{"formula": "clean TiN(100)", "case": "reaction [C5H4N]* + Mo(cht)(CO)3 → [C5H4N]Mo(cht)(CO)2* + CO (Mo(cht)(CO)3 = tricarbonyl(cycloheptatriene)molybdenum) at a full inhibitor layer of pyridine (bound by pyridine → C5H4N* + ½ H2; 4.5 per nm²), less one molecule per cell,, 1.78 nm² cell", "xc": "optB88-vdW//r2SCAN+rVV10", "remark": "not checked against measurements; a spectator ligand has slipped on or left its metal", "transition-state energy relative to the separated reactants [eV]": 2.06, "net reaction energy with reactants and products at infinite separation [eV]": 1.81}
{"formula": "amorphous Al2O3 with 7.2 OH per nm²", "case": "reaction GaCl3 → GaCl2* + Cl* at a full inhibitor layer of aniline (bound by aniline + OH* → C6H6N* + H2O; 4.5 per nm²), less one molecule per cell,, 1.11 nm² cell", "xc": "r2SCAN+rVV10", "remark": "one patch of a glass that a learned potential made; the slab has a lower form", "reacting Ga–O bond distance at the saddle point [angstrom]": 2.52, "reacting Cl–Al bond distance at the saddle point [angstrom]": 2.31, "reacting Ga–Cl bond distance at the saddle point [angstrom]": 2.45, "reacting O–Al bond distance at the saddle point [angstrom]": 1.91}